Task: estimate the r2SCAN result for O substituting for N (site 2 of 2) in Ga7N2P2As3 in P1 (1 in 4).
Answer: lattice parameter along the a axis 3.843 Å, lattice parameter b 6.438 Å, c-axis length 11.10 Å and lattice volume change on a per-atom basis 2.126 %

Task: estimate the r2SCAN result for the neutral point defect In_Sb (4-fold site) in Ca₂Pd₄InSb₃ in P-4m2, tetragonal (cell size N_atoms = 30).
Answer: density of states N(E) averaged over approximately E_F ± 0.4 eV 0.460 states/eV per atom